Computed values

α-cristobalite SiO2(101) with a single-silanol surface concentration of 4.9 × 10¹⁴ cm⁻², reaction Ta-O-H* + InMe3 → Ta-O-InMe2* + CH4 (next cycle's ligand exchange; following O-H* + TaCl5 → O-TaCl4* + HCl and then O-TaCl4* + H2O → O-TaCl3(OH)* + HCl and then O-TaCl3(OH)* + H2O → O-TaCl2(OH)2* + HCl and then O-TaCl2(OH)2* + H2O → O-TaCl(OH)3* + HCl and then O-TaCl(OH)3* + H2O → O-Ta(OH)4* + HCl; the grafted Ta is bonded to one O and one OH of the surface), in-plane supercell area of 1.63 nm² by transition-state theory on HSE06-D3(BJ)//r²SCAN+rVV10 (remark: r2SCAN+rVV10 missed its lab check on barriers) → log10 of the rate of crossing the barrier in s⁻¹ (from the gas at 1 Torr, per free site, 400 °C) 4.3, log10 of the rate constant of crossing the barrier in s⁻¹ (from the adsorbed state, 100 °C) 8.7, log10 of the rate constant of crossing the barrier in s⁻¹ (from the adsorbed state, 200 °C) 9.5, log10 of the rate constant of crossing the barrier in s⁻¹ (from the adsorbed state, 300 °C) 9.9, log10 of the rate constant of crossing the barrier in s⁻¹ (from the adsorbed state, 400 °C) 10.2
germanium (100) surface in the 2×1 reconstruction with one fluorine atom at each end of every dimer, etch step (*Ge)2(*GeF)GeF + H2O(g) → (*Ge)2(*GeF)Ge(OH) + HF(g) (H2O replacing F), simulation cell of 1.28 nm² by transition-state theory on rev-vdW-DF2//r²SCAN+rVV10 (remark: r2SCAN+rVV10 missed its lab check on barriers; the products lie above the transition state) → log10 of the rate of crossing the barrier in s⁻¹ (from the gas at 1 Torr, per free site, 25 °C) 2.9, log10 of the rate of crossing the barrier in s⁻¹ (from the gas at 1 Torr, per free site, 250 °C) 2.4, log10 of the rate of crossing the barrier in s⁻¹ (from the gas at 1 Torr, per free site, 600 °C) 2.3, log10 of the rate constant of crossing the barrier in s⁻¹ (from the adsorbed state, 25 °C) 3.4, log10 of the rate constant of crossing the barrier in s⁻¹ (from the adsorbed state, 250 °C) 7.0, log10 of the rate constant of crossing the barrier in s⁻¹ (from the adsorbed state, 600 °C) 8.9
Si(111), with one H on each top Si atom, etch step (*Si)GeI3 + H2O(g) → *SiH + GeI3(OH)(g) (H2O breaking the last Ge-Si back bond), 1.15 nm² cell by transition-state theory on rev-vdW-DF2//r²SCAN+rVV10 (remark: r2SCAN+rVV10 missed its lab check on barriers; a lower path may exist; a structure isn't fully relaxed) → log10 of the rate of crossing the barrier in s⁻¹ (from the gas at 1 Torr, per free site, 25 °C) -28.3, log10 of the rate of crossing the barrier in s⁻¹ (from the gas at 1 Torr, per free site, 250 °C) -15.0, log10 of the rate of crossing the barrier in s⁻¹ (from the gas at 1 Torr, per free site, 600 °C) -7.8, log10 of the rate constant of crossing the barrier in s⁻¹ (from the adsorbed state, 25 °C) -23.2, log10 of the rate constant of crossing the barrier in s⁻¹ (from the adsorbed state, 250 °C) -8.6
clean GaN(11-20) surface, reaction C3H8(g) → CH(CH3)2* + H* (dissociative adsorption; CH(CH3)2 goes to the Ga atom and H to the N atom) at two bonded surface atoms (bare Ga and bare N), in-plane supercell area of 1.14 nm² by transition-state theory on HSE06-D3(BJ)//r²SCAN+rVV10 (remark: r2SCAN+rVV10 missed its lab check on barriers; a lower path may exist) → log10 of the rate of crossing the barrier in s⁻¹ (from the gas at 1 Torr, per free site, 700 °C) -3.4, log10 of the rate of crossing the barrier in s⁻¹ (from the gas at 1 Torr, per free site, 900 °C) -2.4, log10 of the rate of crossing the barrier in s⁻¹ (from the gas at 1 Torr, per free site, 1100 °C) -1.6, log10 of the rate constant of crossing the barrier in s⁻¹ (from the adsorbed state, 700 °C) 4.3, log10 of the rate constant of crossing the barrier in s⁻¹ (from the adsorbed state, 900 °C) 5.7, log10 of the rate constant of crossing the barrier in s⁻¹ (from the adsorbed state, 1100 °C) 6.7
hydroxylated monoclinic HfO2(-111), with 2.3 terminal OH and 2.3 bridging OH per nm², reaction O-H* + SiMeCl3 → O-SiMeCl2* + HCl (first ligand exchange), 1.31 nm² cell by transition-state theory on rev-vdW-DF2//r²SCAN+rVV10 (remark: r2SCAN+rVV10 missed its lab check on barriers; a lower path may exist) → log10 of the rate of crossing the barrier in s⁻¹ (from the gas at 1 Torr, per free site, 200 °C) 1.0, log10 of the rate of crossing the barrier in s⁻¹ (from the gas at 1 Torr, per free site, 300 °C) 0.9, log10 of the rate of crossing the barrier in s⁻¹ (from the gas at 1 Torr, per free site, 400 °C) 0.9, log10 of the rate constant of crossing the barrier in s⁻¹ (from the start of the path, 100 °C) 4.7, log10 of the rate constant of crossing the barrier in s⁻¹ (from the start of the path, 200 °C) 6.3, log10 of the rate constant of crossing the barrier in s⁻¹ (from the start of the path, 300 °C) 7.3
β-Si3N4(0001) with 6.0 OH and 6.0 NH per nm², etch step (*N)Si(OH)3 + H2O(g) → *NH + Si(OH)4(g) (H2O breaking the last Si-N back bond; once the site has reacted with 2 H2O), 1.50 nm² cell by transition-state theory on HSE06-D3(BJ)//r²SCAN+rVV10 with a CCSD(T) cluster correction (remark: r2SCAN+rVV10 missed its lab check on barriers; the reference surface relaxed to a lower form; the surface is metastable, as it has a lower form) → log10 of the rate of crossing the barrier in s⁻¹ (from the gas at 1 Torr, per free site, 25 °C) -23.2, log10 of the rate of crossing the barrier in s⁻¹ (from the gas at 1 Torr, per free site, 250 °C) -12.6, log10 of the rate of crossing the barrier in s⁻¹ (from the gas at 1 Torr, per free site, 600 °C) -6.9, log10 of the rate constant of crossing the barrier in s⁻¹ (from the adsorbed state, 25 °C) -21.2, log10 of the rate constant of crossing the barrier in s⁻¹ (from the adsorbed state, 250 °C) -6.9, log10 of the rate constant of crossing the barrier in s⁻¹ (from the adsorbed state, 600 °C) 0.8
unpassivated, adsorbate-free Ge(001) surface, 2×1, reaction SbH3(g) → SbH2* + H* (dissociative adsorption; SbH2 goes to the Ge atom and H to the Sn atom) at neighbouring atoms of two dimers in one row (bare Ge and bare Sn), A = 2.56 nm² per surface cell by transition-state theory on r²SCAN+rVV10 (remark: this method missed its lab check on barriers; a barrierless path may exist) → log10 of the rate of crossing the barrier in s⁻¹ (from the gas at 1 Torr, per free site, 500 °C) 4.4, log10 of the rate constant of crossing the barrier in s⁻¹ (from the adsorbed state, 300 °C) 8.8, log10 of the rate constant of crossing the barrier in s⁻¹ (from the adsorbed state, 400 °C) 9.3, log10 of the rate constant of crossing the barrier in s⁻¹ (from the adsorbed state, 500 °C) 9.6